Simulation summary

crystal	space group	theory	result
ilmenite-type MgSnO3	R-3	DFT (LDA)	volume 11.0 Å³ per atom
Zn3Sn2Te5	C2/m	DFT (r2SCAN)	mean distance from the Zn site to its 6 nearest neighbours 2.948 Å
HfTi2Ga	P4/mmm	PBEsol+DMFT	calculated band gap 0.00 eV
Rb4Se3S	P3m1	DFT (r2SCAN)	formation energy -1.10 eV per atom